Calculated properties

WTi₃Mo₂C₆ (C2/m), neutral V_Ti (site 2 of 2), supercell size: 36 atoms, reference: pure elements / DFT-r2SCAN / defect formation enthalpy ΔHf 5.33 eV
Np₂Se₅ (0 0 1) surface (P4₂/nmc), 5.2 Å thick / rVV10 / density of states within about 0.2 eV of the Fermi energy 0.972 states/eV per atom / near-EF spin polarization 87.54 %
BaLaNO (Pmc21), neutral La vacancy, 32-atom cell / r2SCAN+D4 / cell spin magnetic moment 3 Bohr magnetons / largest local spin magnetic moment μ_spin 0.645 Bohr magnetons
Ni6ZnSn (P-6m2), Fe substituting for Ni (site 2 of 2), 1 in 18 / DFT-r2SCAN / density of states within about 0.4 eV of the Fermi energy 0.790 states/eV per atom / near-EF spin polarization -37.93 % / largest local spin magnetic moment μ_spin 3.090 Bohr magnetons